Calculated properties

Within HSE06, the nitrogen-oxygen pair (N_P–O_P) in zinc-blende GaP (charge 0, spin 1/2, about Cs symmetry, nucleus: P with 4 Ga at 2.35 to 2.43 Å, 2.43 Å from the atom with the most spin, mean of 2 alike) (remark: the isotropic part lacks core polarization) is found to have an isotropic ³¹P hyperfine coupling constant of 145 MHz and a b(³¹P) (A∥ = a + 2b) of 20.6 MHz.